DFT results

Formula & System & Functional & Remark & Result \\
\hline
amorphous 5:1:6 indium-gallium-zinc oxide & O atom (neighbours Zn at 1.93 Å (which has 4 O), Zn at 1.96 Å (4 O), In at 2.09 Å (6 O)), defect-free quenched configuration #3, spectral broadening 1 eV, measured ZnO peak used as the energy calibration standard & LAK with a full core hole on r2SCAN geometries & not checked against measurements; a learned potential made the glass & O K-edge absorption cross section at the 1st of 4 peaks 1.00 Mb; σ_abs at O K-edge peak 2 of 4 0.73 Mb; O K-edge XANES peak cross-section (peak 3 of 4) 0.58 Mb; oxygen K-edge X-ray absorption cross section at peak 4 of 4 0.42 Mb \\
defect of charge +2 consisting of holes self-trapped as a peroxide in an amorphous oxide of indium, gallium and zinc in the atomic ratio 3:1:2 & on atoms within a few Å of an O site at the top of the valence band, originally bonded to Ga at 1.86 Å, Zn at 1.98 Å, Zn at 2.16 Å, In at 2.21 Å & r2SCAN meta-GGA & a learned potential made the glass; not checked against measurements, and a related check on crystals missed; one site in one model; the holes would rather be in the valence band & trap depth Ec − Et (2+/0) 1.09 eV; trap level Et − Ev (2+/0) -0.01 eV \\
amorphous Si3N4 with NH2 and NH surface densities of 4.3 and 4.3 nm⁻², respectively & surface N atom (bonded to 2 H and Si, and to Si of the adsorbate; 0.9 Å below the adsorbate-free surface's top heavy atom) beside intact adsorbed SiF4, adsorbate coverage of 0.86 per nm² & PBEsol ΔSCF on r2SCAN+rVV10 geometries & its lab check passed, but had no case like this; one small patch, and a learned potential made the glass; the surface is metastable, as it has a lower form; at best metastable, as a reacted form is lower & BE(N 1s) relative to E_vac of the surface prior to adsorption (single-line experimental calibration) 403.64 eV; N 1s CLS relative to the substrate component 2.47 eV \\
amorphous HfO2 with 6.7×10¹⁴ OH/cm² & reaction butanal → C4H7O* + H* (as an enolate), 1.19 nm² supercell & r2SCAN+rVV10 & this method missed its lab check on barriers; one patch of a glass that a learned potential made & activation energy from the adsorbed state 0.86 eV; ΔE‡ relative to the separated reactants -0.36 eV \\
a-InGaZnO4 (cooling rate 3 K/ps) & O atom (bonded to 1 Ga and 3 Zn; 3.40 Å from the defect) at an O vacancy holding one H (charge +1; as H on metal; the missing O was bonded to 2 In and 1 Zn; nearest metals Zn at 2.1 Å, In at 2.1 Å, In at 2.1 Å, Ga at 3.0 Å and Zn at 3.5 Å) & LAK on r2SCAN geometries & such values missed their lab check; a learned potential made the glass; the sign means little, as η is near 1 & C_Q(¹⁷O) -3.58 MHz \\
one Au atom on free-standing pristine graphene, at 4% biaxial tension & - & RPBE on r2SCAN+rVV10 geometries & not checked against measurements & activation energy for penetration of the sheet from the site where it lands 9.39 eV \\
an isolated pair of neutral Pd and Te atoms & lowest electronic state found, relative to the separate atoms & scalar-relativistic r2SCAN & not checked against measurements & pair interaction energy at an interatomic distance of 1.4 Å 43.50 eV; pair interaction energy at an interatomic distance of 1.5 Å 26.51 eV; pair interaction energy at an interatomic distance of 1.6 Å 15.55 eV; pair interaction energy at an interatomic distance of 1.8 Å 3.882 eV; pair interaction energy at an interatomic distance of 2 Å -0.849 eV; pair interaction energy at an interatomic distance of 2.2 Å -2.517 eV \\
baddeleyite (ZrO2) & (C_{O} + Ge_{Zr}) complex, charge -2, on the O site with 4 Zr at 2.15 to 2.27 Å, atom: Zr with 6 O at 2.07 to 2.29 Å and 1 C at 2.26 Å, 2.3 Å from the defect & r2SCAN meta-GGA & - & net Bader charge on Zr in the ground state 2.54 e; shift in the QTAIM atomic charge of Zr from its value in the defect-free crystal -0.13 e \\